First-principles data

Crystal, Symmetry, Case, Functional, Remark, Result
Zr3Pd12In, "P4/mmm, tetragonal", "neutral zirconium vacancy defect (Vac_Zr) (site 2 of 2), 32-atom cell, from the pure elements", optB88-vdW, doubtful: it includes the strain energy of another functional's geometry, E_form 4.79 eV
KCaSbI6, "P312, trigonal", "(11-20) slab, 11.8 Å film", DFT (r2SCAN), -, EA 4.28 eV
Mg2CdHgTe2Se2, "P1, triclinic", -, DFT (r2SCAN), -, average distance from Se to its 4 nearest neighbors 2.638 Å
Ba6GaSb2, "P-62m, hexagonal", -, hybrid DFT (HSE06), doubtful: it includes the strain energy of another functional's geometry, E_f -0.76 eV atom⁻¹
LaPd4Sn6, "I-42m, tetragonal", -, MACE-MPA-0 (machine-learned potential), -, polycrystalline shear modulus in the Voigt-Reuss-Hill approximation 18.53 GPa; polycrystalline Young's modulus (Hill) 51.16 GPa; c11 102.6 GPa; c12 55.83 GPa; c13 51.22 GPa; c33 121.1 GPa
Ru2NiAl2, I4mm, "(110) surface, 6.2 Å film", optB86b-vdW, -, density of states within about 0.2 eV of the Fermi energy 1.148 states/eV per atom
CoPt7, "Fm-3m, cubic", -, PET-OMat-S (machine-learned potential), -, ΔE_mix vs. Fm-3m Co and Fm-3m Pt -32.37 meV/atom; Hill-averaged Poisson ratio 0.370; isotropic aggregate V_P 3.961 km/s; transverse elastic wave velocity in the polycrystal 1.798 km/s; θ_D^el 243.7 K
D022 TaAl3, "I4/mmm, tetragonal", -, LDA+SOC, -, density of states within about 0.4 eV of the Fermi energy 0.182 states/eV per atom
LaZnSi, "I-4m2, tetragonal", "(100) slab, 4.2 Å film", HISS+SOC, -, computed electronic band gap 0.26 eV
MnCuFe8Pd4Ni2, "I4/mmm, tetragonal", -, PBEsol+DMFT, -, max. long-lived d moment (PM state) 2.473 Bohr magnetons; largest instantaneous d-shell magnetic moment 2.966 Bohr magnetons
ordered Mg0.75Cd0.25O, "Pmn2_1, orthorhombic", "gallium substituting for cadmium (Ga_Cd), 1 in 4", BEEF-vdW, doubtful: it includes the strain energy of another functional's geometry, ΔE_sub -0.47 eV
Pb4S2SeTe, P-1, -, DFT (r2SCAN), -, lattice constant a 4.359 Å; b 7.534 Å; c-axis lattice parameter 15.14 Å